Simulation summary

| Compound | Symmetry | System | Functional | Bader charge of the Co atom (defect charge +3) [e] | Bader charge of the Co atom (defect charge +1) [e] | Bader charge of the Co atom (defect charge 0) [e] | Bader charge of the Co atom (defect charge -1) [e] |
|---|---|---|---|---|---|---|---|
| Al7BN8 | Cm | interstitial Co, an ordered alloy | DFT (r2SCAN) | 0.95 | 0.58 | 0.22 | -0.25 |